C4H12Br4FeP (F-43m), +2% biaxial strain in the (001) plane, other dimensions held; TASK; largest local spin magnetic moment μ_spin 3.996 Bohr magnetons
orthorhombic CrCuSrS3 (Cmcm), parallel magnetic moments; PBEsol+U; largest local spin magnetic moment μ_spin 2.991 Bohr magnetons
triclinic C10H12Br2CuN4O2 (P-1), external pressure of 2 GPa; r²SCAN+D3(BJ)-ATM; largest local spin magnetic moment μ_spin 0.555 Bohr magnetons
monoclinic VTlS2O8 (C2/m); HSE06; largest local spin magnetic moment μ_spin 1.866 Bohr magnetons
cubic NbCrBa2O6 (Fm-3m); BLYP (remark: not the ground state); largest local spin magnetic moment μ_spin 2.596 Bohr magnetons
MnBeZn2S4 (I-42m), on the lattice of MgBeZn2S4; PBEsol; largest local spin magnetic moment μ_spin 4.097 Bohr magnetons; median of the optical transition energies 5.981 eV
triclinic CuS2C2O6F6 (P-1), -1% axial strain in the [010] direction; r²SCAN+D3(BJ); largest local spin magnetic moment μ_spin 0.743 Bohr magnetons; strain energy 0.359 meV/atom; σ (uniaxial, tension positive) -0.353 GPa
triclinic ZnMnF4 (P-1); r²SCAN+rVV10 (remark: not the ground state); largest local spin magnetic moment μ_spin 4.421 Bohr magnetons
tetragonal RuSrBa2S6 (I4/m), external pressure of 4.5 GPa; BEEF-vdW; largest local spin magnetic moment μ_spin 0.000 Bohr magnetons
CoGaGe (P4/nmm), +1.2% biaxial strain in the (001) plane; LDA (remark: doubtful: the smearing may have much effect on the result); largest local spin magnetic moment μ_spin 0.001 Bohr magnetons
NiZrO3 (R-3); SCAN; largest local spin magnetic moment μ_spin 1.690 Bohr magnetons
Cr2TiTaN4 (Cm); PBEsol (remark: doubtful: the cells may differ in a second way, such as a distortion that only some of them made, so their differences needn't come from the stated change); largest local spin magnetic moment μ_spin 2.080 Bohr magnetons
monoclinic CrCoLi2O4 (C2/m), +1.5% axial strain in the [001] direction; PBEsol; largest local spin magnetic moment μ_spin 2.592 Bohr magnetons; strain energy 1.426 meV/atom; σ (uniaxial, tension positive) 3.986 GPa
monoclinic NbTaFeO6 (Cm), up-up-down spin configuration; LDA; largest local spin magnetic moment μ_spin 3.490 Bohr magnetons; energy referenced to the calculation started from parallel spins 29.46 meV per Fe atom
CoGa2O6 (Pnnm); HSE06; largest local spin magnetic moment μ_spin 0.790 Bohr magnetons
tetragonal Rh2CrGe (I4/mmm); rSCAN; largest local spin magnetic moment μ_spin 2.689 Bohr magnetons